Computed values

compound & space group & case & functional & remark & formation enthalpy [eV] \\
\hline
HfWTi₂O₈ & Cmm2 & neutral Ti vacancy (site 2 of 2), 24-atom simulation cell, with respect to the elemental phases & optB88-vdW & doubtful: it includes the strain energy of another functional's geometry & 4.1 \\
Zn₂Sn₃O₈ & P6₃mc & neutral Zn vacancy (4-fold site), 26-atom simulation cell, with respect to the elemental phases & DFT (PBEsol) & - & 5.6 \\
SiGe & P1 & neutral Si vacancy (site 3 of 4), 32-site supercell, μ_Ge at the Ge-rich limit & MACE-MPA-0 (machine-learned potential) & - & 1.8 \\
SiGe₅N₈ & Pm & neutral N vacancy (site 1 of 8), 28-atom simulation cell, with respect to the elemental phases & r2SCAN meta-GGA & doubtful: it includes the strain energy of another functional's geometry & 3.8 \\
Cd3ZnSSe3 & R3m & neutral Se vacancy, 32-atom cell, from the pure elements & PET-OMat-S (machine-learned potential) & - & 2.5 \\
GaAlAsSb & Pm & neutral Al-on-Sb antisite defect (site 2 of 2), 32-atom simulation cell, with respect to the elemental phases & DFT (PBEsol) & - & 1.9 \\
Cu2Al3 & P-3m1 & neutral C interstitial, 30-atom cell, Cu-rich & DFT (PBE) & - & 2.1 \\
ZrTiH₂ & Pmmm & neutral Ti self-interstitial, 32-atom simulation cell, with respect to the elemental phases & MACE-MPA-0 (machine-learned potential) & - & 2.1 \\
Li₄Nb₃Mn₃Te₂O₁₆ & Cm & neutral O vacancy (site 2 of 12), 28-atom simulation cell, with respect to the elemental phases & DFT (PBEsol) & not the ground state; doubtful: it includes the strain energy of another functional's geometry & 3.6 \\
WSeTe & P-3m1 & neutral Se vacancy, 24-atom cell, from the pure elements & rev-vdW-DF2 & - & 3.4 \\
spinel zinc gallate & - & neutral Zn vacancy, 28-atom simulation cell, with respect to the elemental phases & SevenNet-0 (machine-learned potential) & - & 6.2 \\
theta-alumina & - & neutral O vacancy (site 3 of 3), 30-site supercell, μ_O at the O-rich limit & DFT (PBEsol) & - & 6.8 \\
In₇Te₁₀ & R32 & neutral In vacancy (site 3 of 3), 34-site supercell, μ_In at the In-rich limit & PET-OMat-S (machine-learned potential) & - & 1.8 \\
Hf₃ZrO₈ & I4̄2m & neutral Hf vacancy (site 1 of 2), 24-atom simulation cell, with respect to the elemental phases & DFT (PBE) & - & 13.8 \\
rocksalt yttrium nitride & - & neutral N vacancy, 32-site supercell, μ_Y at the Y-rich limit & MACE-MPA-0 (machine-learned potential) & - & -0.4 \\
Pb₃Sn₂S₅ & C2/m & neutral Pb vacancy (site 2 of 2), 30-atom simulation cell, with respect to the elemental phases & PET-OMAD-S (machine-learned potential) & - & 1.1 \\